With DFT (PBEsol), we obtain for Pb2Si5Ge5 (space group Pm) (1 + 1 superlattice) a computed bandgap energy of 0.00 eV.

With B3LYP, we obtain for CuBSeS (space group I2₁2₁2₁, #24) ((1,1) superlattice) a computed bandgap energy of 3.12 eV.

With WC, we obtain for IrCoGe (space group P4/nmm) a computed bandgap energy of 0.00 eV.

Calculations on Na₂NiCuAs₂ (space group P6̄m2, #187) with r²SCAN+rVV10 yield a computed bandgap energy of 0.00 eV.

With ωB97X, we obtain for GeHfO₃ (space group R3m, #160) a computed bandgap energy of 9.47 eV.

With DFT (PBEsol), we obtain for Ti₂MoCo (space group P4/mmm, #123) a computed bandgap energy of 0.00 eV.

Calculations on CsRbBr₂Cl₄ (space group R3̄m, #166) ((2,2) superlattice) with DFT (PBEsol) yield a computed bandgap energy of 2.29 eV.

With hybrid DFT (HSE06), we obtain for MgCdC₃ (space group P2/c, #13) ((2,2) superlattice) a computed bandgap energy of 0.82 eV.

Calculations on TiGeO₄ (space group I4₁/a, #88) with MS2 yield a computed bandgap energy of 3.07 eV.

Calculations on LaCuHgAu (space group C2/m) (2 + 2 superlattice) with HISS yield a computed bandgap energy of 0.00 eV.

With DFT (r2SCAN), we obtain for cubic Laves phase yttrium dialuminide a computed bandgap energy of 0.00 eV. Experiment gives YAl2 (Fd-3m) a band gap of 0 eV (a metal, no gap).

Calculations on Ba₂PtCuBiSb (space group P3m1, #156) ((2,2) superlattice) with BLYP yield a computed bandgap energy of 0.00 eV.